Computed values

Hf4GaO8 (space group F-43m)
functional: DFT-PBEsol
density of states within about 0.4 eV of the Fermi level: 0.226 states/eV per atom

Be12Ta (space group I4/mmm)
functional: WC
density of states within about 0.4 eV of the Fermi level: 0.192 states/eV per atom

Ta2Sn3SSe9 (space group P3m1)
functional: rev-vdW-DF2
density of states within about 0.4 eV of the Fermi level: 0.300 states/eV per atom

TaNb10 (space group C2/m), P = 15 GPa
functional: mTASK
density of states within about 0.4 eV of the Fermi level: 1.184 states/eV per atom

NbWZr2S8 (space group P3m1)
functional: r²SCAN-L
density of states within about 0.4 eV of the Fermi level: 0.344 states/eV per atom

Ca5Au2 (space group C2/c), uniaxially strained by -2.4% along [010]
functional: WC
density of states within about 0.4 eV of the Fermi level: 0.809 states/eV per atom

Ni9InSn2 (space group P4/mmm)
functional: MS-PBEl
density of states within about 0.4 eV of the Fermi level: 0.680 states/eV per atom
spin polarisation near the Fermi level: -28.91 %
largest spin moment on one atom: 0.359 μB

Zr2TiCo3Cu6 (space group Fmmm), biaxial ε_∥ = +1.6%, (001) plane
functional: GAM
density of states within about 0.4 eV of the Fermi level: 0.366 states/eV per atom